ZrMoWO8 [Cm] (+1.5% [010] uniaxial strain, lateral dimensions fixed) was studied in HSE06, where its electron effective mass equals 0.83 electron masses.
Within HSE06, TlMgBiI6 [P312] is found to have an electron effective mass of 1.15 electron masses.
Rb3NbSeTe3 [R3m] was studied in r2SCAN, where its electron effective mass equals 1.03 electron masses.
LiZrIrSn [F-43m] was studied in r2SCAN, where its electron effective mass equals 0.54 electron masses.
C8H8O2Se2 [P-1] was studied in rVV10, where its electron effective mass equals 1.61 electron masses.
Within GLLB-SC, Mo2O2ICl7 [P1] is found to have an electron effective mass of 1.72 electron masses.
ScSbSeTe2 [R3m] was studied in r2SCAN+D3(BJ), where its electron effective mass equals 0.97 electron masses.
VOBr3 [Aem2] was studied in MS1 (remark: doubtful), where its electron effective mass equals 3.35 electron masses.